LaAgSeTe (R-3m) / HSE / a: 4.809 Å / c: 35.62 Å / calculated density: 6.332 g/cm3 / average nearest-neighbor distance: 2.913 Å / smallest interatomic separation: 2.905 Å
Pt₄Cu₃Al₃ (P3m1) / HLE17 / average DOS within approximately ±0.4 eV of the Fermi level: 0.312 states/eV per atom
MnFe₂Pd₂Ni₇ (P-4m2), Co_Pd, 1 in 8 / PET-OMat-S (machine-learned potential) / substitution energy: 0.2 eV
LN-type zinc metastannate, W_Zn, 1 in 8 / r²SCAN / substitution energy: 2.9 eV
ZnC (P6₃/mmc), Ni_Zn, 6.25% Ni / rVV10 / average DOS within approximately ±0.4 eV of the Fermi level: 0.190 states/eV per atom
Sr₂ZnO₃ (C2/c), (001) slab, 5.9 Å film / HSE12s / computed E_g: 3.4 eV
HPbOI (C2/m), nanosheet, 2 layers / DFT-LDA / E_vac − E_CBM: 3.9 eV
ordered InSe₀.₇₅S₀.₂₅ (Pmm2), S_Se⁰ (site 3 of 3), 32-atom cell / r²SCAN+D3(BJ) / avg. 1NN radial relaxation around the defect (+ outward, − inward): -0.032 Å / largest displacement magnitude among host-lattice atoms: 0.036 Å